DFT results

orthorhombic Y2CuSn3 (Fmmm, orthorhombic) by r2SCAN → electrons per atom (filled shells, Sn 5p) 3.0, band centre from the Fermi level (filled shells, Sn 5p) -3.23 eV
hexagonal TmCuIn (P-62m, hexagonal) by r2SCAN → electrons per atom (filled shells, Tm 5d) 2.2, band centre from the Fermi level (filled shells, Tm 5d) -2.24 eV, electrons per atom (filled shells, Cu 3d) 9.7, band centre from the Fermi level (filled shells, Cu 3d) -3.38 eV, electrons per atom (filled shells, In 5s) 1.1, band centre from the Fermi level (filled shells, In 5s) -6.04 eV
BiP3O9 (C2221) by r2SCAN → electrons per atom (filled shells, Bi 6s) 1.9, band centre from the valence band top (filled shells, Bi 6s) -7.18 eV, electrons per atom (filled shells, Bi 6p) 1.1, band centre from the valence band top (filled shells, Bi 6p) -4.80 eV, electrons per atom (filled shells, P 3p) 1.1, band centre from the valence band top (filled shells, P 3p) -5.73 eV
trigonal BaSn(AsO4)2 (P-3, trigonal) by r2SCAN → electrons per atom (filled shells, Ba 5p) 6.0, band centre from the valence band top (filled shells, Ba 5p) -10.25 eV, electrons per atom (filled shells, Sn 5s) 0.6, band centre from the valence band top (filled shells, Sn 5s) -7.33 eV, electrons per atom (filled shells, Sn 5p) 0.9, band centre from the valence band top (filled shells, Sn 5p) -4.88 eV
monoclinic LaGaSn (Cc, monoclinic) by r2SCAN → electrons per atom (filled shells, La 5d) 2.2, band centre from the Fermi level (filled shells, La 5d) -2.34 eV, electrons per atom (filled shells, La 4f) 0.1, band centre from the Fermi level (filled shells, La 4f) -1.65 eV, electrons per atom (filled shells, Ga 4s) 1.1, band centre from the Fermi level (filled shells, Ga 4s) -6.92 eV
trigonal CsAgSnBr6 (P312, trigonal) by r2SCAN+rVV10 → electrons per atom (filled shells, Sn 5p) 1.9, electrons per atom (filled shells, Br 4p) 5.4, band centre from the valence band top (filled shells, Br 4p) -2.14 eV
hexagonal GdYH2Br4 (P-6m2, hexagonal) by r2SCAN+rVV10 → electrons per atom (filled shells, Br 4p) 5.3, band centre from the valence band top (filled shells, Br 4p) -2.08 eV
tetragonal SrLa2Cu2O6 (I4/mmm, tetragonal) by r2SCAN+U → electrons per atom (filled shells, O 2p) 5.0, band centre from the valence band top (filled shells, O 2p) -2.34 eV
Li4InRh3O8 (R-3m) by r2SCAN → electrons per atom (filled shells, O 2p) 5.0, band centre from the valence band top (filled shells, O 2p) -4.19 eV
monoclinic La8CoRhIr2 (P2/m, monoclinic) by r2SCAN → electrons per atom (filled shells, La 5d) 2.1, band centre from the Fermi level (filled shells, La 5d) -1.93 eV, electrons per atom (filled shells, La 4f) 0.2, band centre from the Fermi level (filled shells, La 4f) -2.08 eV, electrons per atom (filled shells, Co 3d) 8.0, band centre from the Fermi level (filled shells, Co 3d) -1.67 eV
tetragonal KFe2As2 (I4/mmm, tetragonal) by r2SCAN → electrons per atom (filled shells, As 4p) 4.2, band centre from the valence band top (filled shells, As 4p) -2.86 eV
orthorhombic V3Mo2B6 (Cmmm, orthorhombic) by r2SCAN → electrons per atom (filled shells, V 3d) 3.9, band centre from the Fermi level (filled shells, V 3d) -2.88 eV, electrons per atom (filled shells, Mo 4d) 5.2, band centre from the Fermi level (filled shells, Mo 4d) -3.81 eV, electrons per atom (filled shells, B 2p) 2.5, band centre from the Fermi level (filled shells, B 2p) -5.47 eV
orthorhombic Y3RhIr2Al2Sn (Amm2, orthorhombic) by r2SCAN → electrons per atom (filled shells, Al 3p) 2.1, band centre from the Fermi level (filled shells, Al 3p) -2.93 eV, electrons per atom (filled shells, Sn 5s) 1.3, band centre from the Fermi level (filled shells, Sn 5s) -8.05 eV, electrons per atom (filled shells, Sn 5p) 2.8, band centre from the Fermi level (filled shells, Sn 5p) -3.22 eV
tetragonal Hf2Fe (I4/mcm, tetragonal) by r2SCAN → electrons per atom (filled shells, Hf 5d) 3.1, band centre from the Fermi level (filled shells, Hf 5d) -1.77 eV, electrons per atom (filled shells, Fe 3d) 6.9, band centre from the Fermi level (filled shells, Fe 3d) -1.65 eV
monoclinic FrMnF4·2H2O (C2/c, monoclinic) by r2SCAN+U → electrons per atom (filled shells, Mn 3d) 4.8, band centre from the valence band top (filled shells, Mn 3d) -3.40 eV, electrons per atom (filled shells, O 2p) 5.1, band centre from the valence band top (filled shells, O 2p) -4.07 eV, electrons per atom (filled shells, H 1s) 0.3, band centre from the valence band top (filled shells, H 1s) -7.35 eV
monoclinic TcAl4 (Cm, monoclinic) by r2SCAN → electrons per atom (filled shells, Tc 4d) 6.5, band centre from the Fermi level (filled shells, Tc 4d) -2.70 eV, electrons per atom (filled shells, Al 3p) 2.1, band centre from the Fermi level (filled shells, Al 3p) -4.43 eV
orthorhombic EuGa2Se2S2 (Cccm, orthorhombic) by r2SCAN+rVV10 → electrons per atom (filled shells, Eu 5d) 1.2, electrons per atom (filled shells, Eu 4f) 7.0, band centre from the valence band top (filled shells, Eu 4f) -0.06 eV, electrons per atom (filled shells, Ga 4s) 1.0, band centre from the valence band top (filled shells, Ga 4s) -8.90 eV, electrons per atom (filled shells, Ga 4p) 1.6
triclinic C20H18Br4Cl2I2N2O2 (P-1, triclinic) by r2SCAN+rVV10 → electrons per atom (filled shells, C 2p) 2.5, band centre from the valence band top (filled shells, C 2p) -5.62 eV, electrons per atom (filled shells, H 1s) 0.6, band centre from the valence band top (filled shells, H 1s) -5.87 eV, electrons per atom (filled shells, O 2p) 4.5, band centre from the valence band top (filled shells, O 2p) -4.09 eV
tetragonal YAg2Zn2 (I4/mmm, tetragonal) by r2SCAN → electrons per atom (filled shells, Y 4d) 2.4, band centre from the Fermi level (filled shells, Y 4d) -1.90 eV, electrons per atom (filled shells, Ag 4d) 9.8, band centre from the Fermi level (filled shells, Ag 4d) -5.05 eV, electrons per atom (filled shells, Zn 3d) 10, band centre from the Fermi level (filled shells, Zn 3d) -7.53 eV
cubic SrY3Co (Pm-3m, cubic) by r2SCAN → electrons per atom (filled shells, Y 4d) 2.1, band centre from the Fermi level (filled shells, Y 4d) -1.34 eV, electrons per atom (filled shells, Co 3d) 8.0, band centre from the Fermi level (filled shells, Co 3d) -1.93 eV
monoclinic C12H14O4S (P2_1, monoclinic) by r2SCAN+rVV10 → electrons per atom (filled shells, S 3p) 2.8, band centre from the valence band top (filled shells, S 3p) -4.51 eV
monoclinic NaHf2VF11 (C2/m, monoclinic) by r2SCAN+U → electrons per atom (filled shells, Hf 5d) 1.4, band centre from the valence band top (filled shells, Hf 5d) -7.57 eV, electrons per atom (filled shells, V 3d) 3.4, band centre from the valence band top (filled shells, V 3d) -0.60 eV, electrons per atom (filled shells, F 2p) 5.6, band centre from the valence band top (filled shells, F 2p) -6.43 eV
monoclinic Ag6TeSe2 (C2/c, monoclinic) by r2SCAN → electrons per atom (filled shells, Se 4p) 4.9, band centre from the Fermi level (filled shells, Se 4p) -3.24 eV
monoclinic KDy(CO3)2 (C2/c, monoclinic) by r2SCAN → electrons per atom (filled shells, O 2p) 4.8, band centre from the valence band top (filled shells, O 2p) -3.10 eV